HSE06 on r²SCAN geometries run on amorphous InGaZnO4, O atom (bonded to 1 In, 1 Ga and 1 Zn; 3.54 Å from the defect) at an O vacancy holding one H (charge +1; as H on metal; the missing O was bonded to 2 In and 1 Ga; nearest metals Ga at 1.8 Å, In at 2.2 Å, In at 3.0 Å, Ga at 3.7 Å and Ga at 3.7 Å) (remark: such values missed their lab check; a learned potential made the glass) finished: NQCC C_Q for ¹⁷O = 6.00 MHz